With r2SCAN on r2SCAN+rVV10 geometries, we obtain for a C atom (bonded to 3 H and C; C-C 1.53 Å; one of 3 alike) of intact adsorbed Hf(NEtMe)4 on O-covered Mo(110) (0.50 ML, threefold sites, 2×1) (θ = 0.55 nm⁻²) (remark: at best metastable, as a reacted form is lower) a Bader atomic charge q(C) in the electronic ground state of 0.01 e, a net Bader charge of the core-ionized carbon atom, core-hole charge included of -1.10 e, a change in adsorbate Bader electron population from the ground state to the core-hole state (overestimates electron transfer) of 0.41 and a peak-to-peak variation of the initial-state carbon 1s shift among like atoms of 0.18 eV. With r2SCAN+rVV10, we obtain for the reaction MgCp2 → Mg(C5H5)* + C5H5* (dissociative adsorption) on bare TiN film surface, (100) orientation (in-plane supercell area 1.16 nm²) (remark: not checked against measurements; a structure isn't fully relaxed) an energy of reaction, from isolated reactants to product of -0.93 eV. Calculations on the gas-phase dissociative electron attachment e⁻ + Nb(O)Et3 → NbEt3⁻ (rearranged) + O with r2SCAN-D4//ωB97X-D3(BJ) (remark: not checked against measurements) yield a thermodynamic threshold energy at 0 K of 7.39 eV. Calculations on a lone Al adatom at a step of W(110) whose edge runs along a close-packed row with transition-state theory on RPBE with r2SCAN+rVV10's prefactor (remark: the same calculation in r2SCAN+rVV10 missed its lab check on barriers) yield a hop frequency per pathway along the bottom of the step at 25 °C of 32000 s⁻¹, a hop frequency per pathway along the bottom of the step at 100 °C of 1.4e+06 s⁻¹, a hop frequency per pathway along the bottom of the step at 250 °C of 1.1e+08 s⁻¹ and a hop frequency per pathway along the bottom of the step at 400 °C of 1.2e+09 s⁻¹. Calculations on the reaction Ti* + 4 F* + 4 HNMe2(g) → Ti vacancy + Ti(NMe2)4(g) + 4 HF(g) at a top Ti atom (originally bonded to 4 O and 2 F) on fluorinated anatase TiO2(101) at 10.3 F/nm² (1.16 nm² slab cell) with ωB97M-V//r2SCAN+rVV10 (remark: r2SCAN+rVV10 missed its lab check on which materials etch) yield an energy change of the overall reaction per etched atom of 7.68 eV. With rev-vdW-DF2, we obtain for CF2O/Ir(100) a ΔE_ZPE upon adsorption of -0.01 eV, a q_ads (Bader) of -0.62 e, a ΔΦ_ads at an area of 1.19 nm² per adsorbate of 0.41 eV and a highest unscaled harmonic adsorbate frequency ω_max of 1024 1/cm. Calculations on the gas-phase reaction Ni(PF3)3 → Ni(PF3)2 + PF3 with PBE0-D3(BJ) (remark: this method missed its lab check) yield an entropy of reaction, ΔS_rxn (T = 298 K, P = 1 bar) of 167 J/(mol K). With HSE06-D3(BJ)//r2SCAN+rVV10, we obtain for the etch step (*O)2SiF2 + HF(g) → (*O)SiF3 + *OH (HF breaking the Si-O back bond, with a neighbouring group of the surface as the proton's relay; once the site has reacted with 1 HF) on α-quartz SiO2(10-10) with 7.6 vicinal silanols per nm² (A_cell = 1.31 nm²) a computed initial thin-slab band gap including surface states of 7.31 eV, a highest occupied level of the slab relative to the vacuum level before reaction of -9.23 eV, a vacuum-aligned LUMO level of the starting slab of -1.92 eV, a computed energy gap Eg of the thin slab with its surface states at the transition state of 7.19 eV and a computed thin-slab band gap including surface states with the products adsorbed of 7.28 eV.